## isolated neutral O–Cs diatomic system, lowest state found, classical two-body scattering using the repulsive portion of V(R), COM collision energy
scalar-relativistic PBE0 results
remark: not checked against measurements
momentum transfer cross-section σmt at a collision energy of 100 eV: 3.17 Å²
momentum transfer cross-section σmt at a collision energy of 300 eV: 1.93 Å²
momentum transfer cross-section σmt at a collision energy of 1000 eV: 0.934 Å²
momentum transfer cross-section σmt at a collision energy of 3000 eV: 0.428 Å²

## loss of one H atom from adsorbed CH3C(CH)N to the surface, forming CH2C(CH)N* and H*, on Si-terminated CoSi2(111)
harmonic transition-state theory on rev-vdW-DF2 results
remark: this method missed its lab check on barriers
log10 k_fwd (s⁻¹) at 200 °C: 1.7
log10 k_fwd (s⁻¹) at 300 °C: 3.6
log10 k_fwd (s⁻¹) at 400 °C: 4.9
log10 of the site-normalized backward rate constant in s⁻¹ at unit coverages, 300 °C: 6.9